Computed values

HSE06 run on Cr2Se2ClI in Pmm2, 2D sheet, 1-layer (remark: doubtful: it includes the strain energy of another functional's geometry) finished: enthalpy of formation = -0.96 eV atom⁻¹
r2SCAN run on MgZrNi2 in Amm2 finished: enthalpy of formation = -0.24 eV atom⁻¹
r²SCAN+SOC run on Ta3Al in Cmcm finished: enthalpy of formation = -0.20 eV atom⁻¹; vs lab value: Ta3Al (phase not stated): formation enthalpy -0.0964 eV/atom (298 K, Knudsen effusion mass spectrometry)
AM05 run on Ba6Ni5O15 in R32 (remark: doubtful: it includes the strain energy of another functional's geometry) finished: enthalpy of formation = -1.86 eV atom⁻¹
PBEsol run on PdPt2NiGe2 in P3m1 finished: enthalpy of formation = -0.39 eV atom⁻¹
r2SCAN run on Cu4Al2InGaO8 in C2/m finished: enthalpy of formation = -1.80 eV atom⁻¹
r²SCAN+rVV10 run on V3Rh5 in Amm2 finished: enthalpy of formation = -0.40 eV atom⁻¹
HSE06 run on VSnPt2Se8 in C2/m (remark: doubtful: it includes the strain energy of another functional's geometry) finished: enthalpy of formation = -0.50 eV atom⁻¹
PBEsol run on Y2PdGa in Fm-3m finished: enthalpy of formation = -0.73 eV atom⁻¹
r2SCAN run on La3Au3Al4Ga2 in Cm finished: enthalpy of formation = -0.69 eV atom⁻¹
r²SCAN-L run on TaWSi in P-62m finished: enthalpy of formation = -0.37 eV atom⁻¹
r2SCAN run on TaRhCoZn in I-4m2 finished: enthalpy of formation = -0.36 eV atom⁻¹
HSE06 run on MgTiIrAl in F-43m (remark: doubtful: it includes the strain energy of another functional's geometry) finished: enthalpy of formation = -0.80 eV atom⁻¹
r²SCAN+D3(BJ)-ATM run on PdSnSe3 in P21/m finished: enthalpy of formation = -0.36 eV atom⁻¹
BEEF-vdW run on LaRuSn in C2/m (remark: doubtful: it includes the strain energy of another functional's geometry) finished: enthalpy of formation = -0.54 eV atom⁻¹
HSE06 run on Hf5ZrAlAs2 in Amm2 finished: enthalpy of formation = -0.73 eV atom⁻¹
PBEsol run on lanthanum disulphide in Immm finished: enthalpy of formation = -1.87 eV atom⁻¹; vs lab value: LaS2 (phase not stated): formation enthalpy -156.7 kcal/mol (298 K)
r²SCAN-L run on Y3Sc3C2 in C2 (remark: doubtful: it includes the strain energy of another functional's geometry) finished: enthalpy of formation = -0.30 eV atom⁻¹
HSE06 run on CdHg2Zn2Se5 in I-4m2 finished: enthalpy of formation = -0.61 eV atom⁻¹
LDA run on ScGeSe3 in Cmc2_1, 2D sheet, 1-layer (remark: doubtful: it includes the strain energy of another functional's geometry) finished: enthalpy of formation = -0.88 eV atom⁻¹
vdW-DF2 run on Mg3La3Cu3As5P in P31m (remark: doubtful: it includes the strain energy of another functional's geometry) finished: enthalpy of formation = -0.86 eV atom⁻¹
HSE06 run on Ti4Pt3NiGe4 in P-4m2 finished: enthalpy of formation = -0.96 eV atom⁻¹
r2SCAN run on Mg5Rh6Si in Cmmm finished: enthalpy of formation = -0.64 eV atom⁻¹
r2SCAN run on LaZn2GeN in Cmcm finished: enthalpy of formation = -0.66 eV atom⁻¹
MACE-MPA-0 (machine-learned potential) run on CuRe2Co3Si3 in Amm2 (remark: doubtful: it relaxed to a cell whose proportions differ from the given one's by over 8%) finished: enthalpy of formation = -0.25 eV atom⁻¹
LAK run on magnesium scandium selenide in P-42m finished: enthalpy of formation = -1.54 eV atom⁻¹
r2SCAN run on AlGaGe4Sb2 in I-4 finished: enthalpy of formation = 0.00 eV atom⁻¹
r2SCAN run on ZrTa3Ga2 in Fmm2 finished: enthalpy of formation = -0.35 eV atom⁻¹
mBEEF run on CaCu3O4 in Cmmm (remark: doubtful: it includes the strain energy of another functional's geometry) finished: enthalpy of formation = -1.37 eV atom⁻¹
PBEsol run on Ag4AlGa3Te8 in P1 finished: enthalpy of formation = -0.20 eV atom⁻¹
r2SCAN run on SrAg5In in I-4m2 finished: enthalpy of formation = -0.20 eV atom⁻¹
LDA run on HfZrTaTeSe5 in Cm (remark: doubtful: it includes the strain energy of another functional's geometry) finished: enthalpy of formation = -1.04 eV atom⁻¹